Simulation summary

- polar o-phase (Pca21) HfO2 (001) film with 6 layers of metal ions and vacuum on both sides, P ∥ c, F⁻(ads) on the P+ face and substitutional F_O on the P− face, 1 of each per 26 Å² cell: r2SCAN+rVV10 (remark: not checked against measurements; rough) triplet energy relative to the singlet 4.7 eV